Simulation summary

| Crystal | Method | Remark | Fe-Cl distance to the leaving ligand in the reactant [Å] | Total Wiberg-Mayer bond order to the leaving ligand | Relaxed force constant of the bond that breaks [N/m] | Bader charge on the leaving ligand in the reactant [e] | Electronic dissociation energy to unrelaxed fragments [kJ/mol] |
|---|---|---|---|---|---|---|---|
| the gas-phase reaction FeCl → Fe + Cl | PBE0-D3(BJ) | a ground state's spin is unsure | 2.105 | 0.77 | 222 | -0.61 | 346 |